Ni2IrCoSi8 (space group C2/m) was studied in DFT (LDA), where its mean nearest-neighbour (NN) distance of cobalt for a coordination number of 8 equals 2.285 Å and its mean nearest-neighbour (NN) distance of iridium for a coordination number of 8 equals 2.423 Å.
Within DFT (PBE), NiIrCoRuSi8 (space group P2/m) is found to have a mean nearest-neighbour (NN) distance of cobalt for a coordination number of 8 of 2.328 Å and a mean nearest-neighbour (NN) distance of iridium for a coordination number of 8 of 2.477 Å.
RuCoNbTi (space group Imma) was studied in DFT (PBEsol), where its mean nearest-neighbour (NN) distance of cobalt for a coordination number of 8 equals 2.643 Å.